Calculated properties

DFT (LDA) gives TaMo₅N₆ (C2/m) an a-axis length of 14.68 Å, a unit-cell edge length b of 2.830 Å, a lattice constant c of 5.635 Å, a ρ_calc of 10.57 g cm⁻³, a mean nearest-neighbor separation of 2.146 Å and a β angle of the conventional unit cell of 90.03 degrees.

PBE+U predicts that Rb₃PdMnO₄ (Cmcm) has an a-axis length of 6.439 Å, a unit-cell edge length b of 9.862 Å and a lattice constant c of 11.39 Å.

DFT-PBEsol predicts that GeBiSbSe₄ (I4̄m2) (under 8 GPa) has an a-axis length of 5.516 Å, a lattice constant c of 10.79 Å, a ρ_calc of 7.277 g cm⁻³, a mean nearest-neighbor separation of 2.688 Å, a min. Sb–1NN distance of 2.760 Å and a maximum first-shell Sb–neighbour separation r_max of 2.840 Å.

DFT-PBEsol predicts that Sr₂TiSnS₆ (P3̄m1) has an a-axis length of 6.623 Å, a lattice constant c of 5.866 Å, a ρ_calc of 3.981 g cm⁻³ and a mean nearest-neighbor separation of 2.630 Å.

DFT-PBE gives LaCrGa (P21/c) an a-axis length of 6.113 Å, a unit-cell edge length b of 5.860 Å, a lattice constant c of 8.392 Å and a β angle of the conventional unit cell of 112.5 degrees.

DFT-PBE predicts that NbZrO₄ (P4̄m2) has an a-axis length of 3.594 Å, a lattice constant c of 5.177 Å, a ρ_calc of 6.162 g cm⁻³, a mean nearest-neighbor separation of 2.059 Å, a min. O–1NN distance of 2.044 Å and a maximum first-shell O–neighbour separation r_max of 2.073 Å.

PBE+D3(BJ) predicts that IrTe2 (P-3m1) (+1.5% uniaxial strain along [11-20]) has an a-axis length of 3.931 Å, a lattice constant c of 5.271 Å, a ρ_calc of 10.42 g cm⁻³, a mean nearest-neighbor separation of 2.658 Å, a min. Ir–1NN distance of 2.658 Å and a maximum first-shell Ir–neighbour separation r_max of 2.661 Å. Experiment gives unstrained IrTe2 (CdI2 type, P-3m1) a = 3.93 Å. Experiment gives unstrained IrTe2 (P-3m1) a density of 10.3 g/cm³ (X-ray density).

DFT-PBEsol gives Ba₂ZrPbO₆ (Fm3̄m) (-2% equibiaxial strain in (111)) an a-axis length of 8.385 Å, a ρ_calc of 7.545 g cm⁻³, a mean nearest-neighbor separation of 2.239 Å, a min. Ba–1NN distance of 2.928 Å, a maximum first-shell Ba–neighbour separation r_max of 3.013 Å and an ε_zz (z normal to the (111) plane) of 1.700 %.